Computed values

| crystal | method | remark | result |
|---|---|---|---|
| film of Pb₃Cu on amorphous ZrO₂ | r²SCAN | a learned potential made the glass | work function of the separated electrode 3.887 eV; unrelaxed interfacial separation energy per unit area 0.221 J/m² |
| Cu(111) on CaO(001) (rock salt structure) | r²SCAN+rVV10 with HSE06 band edges | - | φBn 2.82 eV |
| P-3m1 PtSe2(0001) on I41/a BaWO4(101) | r²SCAN+rVV10 with HSE06 band edges | this method failed a lab check: a barrier's change between two metals on one substrate | φBn 4.08 eV; φBp 2.14 eV |
| Ag(111)/HfC(110) interface | r²SCAN+rVV10 | - | interfacial separation 2.29 Å |
| Cu₃Al(001) on AgCoO₂(0001) | r²SCAN+rVV10 with HSE06 band edges | this method failed a lab check: a barrier's change between two metals on one substrate | φBn 1.51 eV; φBp 1.29 eV |
| film of ErAs on Ge(110) | r²SCAN with HSE06 band edges | this method failed its lab check; 4f levels left out | φBn 0.50 eV; φBp 0.16 eV |
| film of largely disordered Ca₃Al on amorphous Al₂O₃ | r²SCAN | a learned potential made the glass | work function of the separated electrode 2.854 eV; unrelaxed interfacial separation energy per unit area 3.443 J/m² |
| C2/c Ta2O5(100) on P-3m1 CaCd2Sb2(0001) | r²SCAN+rVV10 | - | ideal work of separation 0.45 J/m²; smallest cross-interface atomic separation 2.40 Å; dipole-induced potential shift at the interface 0.24 eV |
| InAlP (In fraction 0.1875)–AlAsP (P fraction 0.6875) heterointerface on a (110) GaP substrate | HSE06 + spin-orbit coupling | - | conduction band discontinuity ΔEc (positive if higher in the second layer) -0.045 eV; valence band discontinuity ΔEv (positive if higher in the first layer) -0.055 eV; computed band gap of the first layer 1.975 eV; computed band gap of the second layer 1.875 eV |
| TiAl₃(112)/Bi₂Ru₂O₇(100) junction | r²SCAN+rVV10 | - | ideal work of separation 3.44 J/m²; smallest cross-interface atomic separation 1.76 Å |
| SiSn (Sn fraction 0.125)–SiGe (Ge fraction 0.6875) heterointerface on a (001) Si₀.₅Ge₀.₅ substrate | HSE06 + spin-orbit coupling | - | conduction band discontinuity ΔEc (positive if higher in the second layer) 0.276 eV; valence band discontinuity ΔEv (positive if higher in the first layer) -0.228 eV; computed band gap of the first layer 0.844 eV; computed band gap of the second layer 0.892 eV |
| KTaO3/SrSnO3 on SrSnO3(001) | a dielectric-dependent hybrid + spin-orbit coupling | - | valence band discontinuity ΔEv (positive if higher in the first layer) 0.499 eV; computed band gap of the first layer 3.658 eV; computed band gap of the second layer 4.281 eV |
| CaCO₃(101̄4)/ZnSiN₂(010) heterointerface | r²SCAN+rVV10 with HSE06 band edges | - | valence band discontinuity ΔEv (positive if higher in the film) -1.74 eV; conduction band discontinuity ΔEc (positive if higher in the film) 0.51 eV |
| YF₃(010)/α-W(110) junction | r²SCAN+rVV10 | this method missed its lab check | bulk-crystal DC dielectric constant of the film material in the thickness direction 8.93; high-frequency relative permittivity ε∞ of the film's bulk crystal along the interface normal 2.59 |
| WO₃(001)/Cu₃VSe₄(100) junction | r²SCAN+rVV10 | - | smallest cross-interface atomic separation 2.01 Å |
| I-42m Ag2ZnSnS4(001) on Fd-3m La2Sn2O7(100) | r²SCAN+rVV10 with HSE06 band edges | - | valence band discontinuity ΔEv (positive if higher in the film) 0.72 eV; conduction band discontinuity ΔEc (positive if higher in the film) -2.39 eV |